Computed values

SevenNet-l3i5 (machine-learned potential) predicts that the (101̄0) face of Bi1 Li5 [R32] (thickness t = 7.6 Å) has a surface energy σ of 0.34 J/m^2.

PBE gives the (110) face of Mo1 N1 W1 [I4₁md] (thickness t = 7.5 Å) a workfunction of 3.89 eV.

CHGNet 0.3.0 (machine-learned potential) gives the (110) face of In1 K2 Tl1 [F4̄3m] (thickness t = 11.6 Å) a surface energy σ of -0.12 J/m^2.

r2SCAN gives a neutral Te vacancy (next to 3 Ge and 3 Sb) in a sheet of GeSb2SeTe3 (28-atom cell, from the pure elements) (remark: doubtful: it includes the strain energy of another functional's geometry) a formation enthalpy of 1.62 eV.

PBE predicts that Al2 Ga2 Ge1 O10 Si1 [P1] has an energy relative to the composition-weighted average of GaAlGeO₅ and GaAlSiO₅ in their Pc forms of 0.676 meV per atom.

Experiment gives ScN (Fm-3m) a band gap of 0.9 eV. HSE06 gives zinc-blende ScN [F-43m] a computed band-gap energy of 3.64 eV.

PBEsol predicts that delta-molybdenum mononitride [P6₃mc] has a D(E) averaged from about 0.4 eV below to about 0.4 eV above EF of 0.400 states/eV per atom.

HSE06@PBE predicts that the (001) face of strontium zirconate [Pnma] (thickness t = 8.6 Å) has a computed smallest valence-to-conduction band gap at the same k-point of 5.236 eV.

WC predicts that a (0001) slab of silver (approx. thickness 7 Å, Au instead of the outermost Ag) (remark: doubtful) has a workfunction of 5.20 eV.

PBEsol gives the (010) face of Cd1 O3 Zn2 [Imm2] (thickness t = 5.0 Å) an ionization potential of 6.16 eV.

PET-OMAD-S (machine-learned potential) gives the (101) face of C16 Zr₂Ni [I4/mcm] (thickness t = 8.2 Å) a surface energy σ of 1.81 J/m^2.

PBE gives a 2D form of ordered ZrSe₁.₅Te₀.₅ [Cm] (1 layer thick) (remark: doubtful) a D(E) averaged from about 0.2 eV below to about 0.2 eV above EF of 0.136 states/eV per atom.

PBE predicts that the (010) face of N3 Sc2 Y1 [Immm] (thickness t = 7.0 Å) has a CBM depth below vacuum of 3.13 eV.

PBEsol predicts that a (001) slab of Al1 Pd1 (approx. thickness 7 Å, Pt instead of the outermost Al) has a D(E) averaged from about 0.2 eV below to about 0.2 eV above EF of 0.431 states/eV per atom.

HSE06 predicts that a neutral Y-on-Al antisite defect in Al2 N3 Y1 [P3̄m1] (supercell of 24 atoms) has a computed widest band gap in the vicinity of the Fermi level of 1.596 eV and a computed occupied-unoccupied gap of 1.596 eV.

In experiments on SiO2 (amorphous), the ionisation energy is 9.4 eV. HSE06@PBE predicts that the (010) surface of SiO2 [Cc] (8.8 Å film) has an ionization potential of 7.93 eV.